Calculated properties

compound; space group; system; method; heat of formation [eV atom⁻¹]; observed
AsTe5; Cmmm; -; r2SCAN+rVV10; 0.08; -
CsTh6Al7Ge2Si9; Amm2; -; DFT (r2SCAN); -0.47; -
Pt5Si4; I4/m; -; DFT (r2SCAN); -0.57; -
Na2HfO3; C2/m; -; r2SCAN+rVV10; -2.89; -
GdInBr6; C2; -; r2SCAN+rVV10; -1.53; -
BaAlSi; P63/mmc; -; DFT (r2SCAN); -0.47; -
HfMnBi; P4/nmm; ISPIN = 1; DFT (r2SCAN); 0.15; -
rock-salt BaSe; Fm-3m; -; hybrid DFT (HSE06); -2.29; formation enthalpy -378.7 kJ/mol (single crystal, 298.15 K, re-evaluated early data, solution calorimetry)
KSc4O6; P21/m; -; DFT (r2SCAN); -3.37; -
MgInPTe; Pmn21; -; r2SCAN+rVV10; -0.63; -
Nd15Al16O48; R32; -; DFT (r2SCAN); -3.45; -
K8HO3; R-3m; -; r2SCAN+rVV10; -0.90; -